DFT results

| formula | space group | case | functional | volume [Å³ per atom] |
|---|---|---|---|---|
| TiMoCo6 | P-6m2 | at 16 GPa | EAM (force field) | 11 |